1. unsupported 6-cation-layer Hf0.5Zr0.5O2 (101) slab cleaved from the tetragonal P42/nmc phase, hkl referred to a 3.6×3.6×5.2 Å cell, Hf/Zr alternating planes, clean surfaces, 2 Sc substituting Hf and 1 O vacancy per 45 Å², dopants in the topmost cation layer: LDA on r²SCAN+rVV10 geometries (remark: not checked against measurements; the doped film is only metastable) Sc solution energy with bixbyite Sc2O3 as source and monoclinic HfO2 as sink -0.051 eV per Sc, dopant-induced shift in the vacuum-level step ΔE_vac (dopant side minus far side) -0.24 eV
2. freestanding HfO2 membrane with (001) faces and 6 cation layers, derived from the monoclinic P21/c polymorph, 2×1 cell, bare, 2 Sc on Hf sites and 1 O vacancy per 53 Å² cell, dopants in the middle layers: one-shot HSE06 on r²SCAN+rVV10 orbitals and geometries (remark: not checked against measurements) Sc solution energy with bixbyite Sc2O3 as source and monoclinic HfO2 as sink 0.760 eV per Sc